Within r²SCAN+rVV10, AgBr6Cs2U (I4/m) (remark: the magnetic order is undecided) is found to have a largest atomic magnetic moment of 2.76 Bohr magnetons, a magnetization of 0.10 T and a FM stabilisation energy against the most favourable competing order of 0.0 meV per magnetic atom. Within DFT-r2SCAN, the (100) surface of TaNi (Pmma) is found to have a surface formation energy of 2.58 J/m2. Within DFT-r2SCAN, Re23Si3Ti3 (R3m) is found to have a crystal density of 17.58 g/cc, a cohesive energy (E_coh) of 7.16 eV/atom and a D(EF) of 0.69 per eV per atom. kotoite-type B2Cd3O6 was studied in DD-r²SCANH with spin-orbit coupling, where its calculated band-gap energy equals 4.62 eV.